When Ag5Au3Al6 (Amm2) is calculated with mBEEF (remark: doubtful: it includes the strain energy of another functional's geometry), the energy of mixing from Au4Al3 and Ag4Al3 in the I4/mmm structure is -5.346 meV/atom.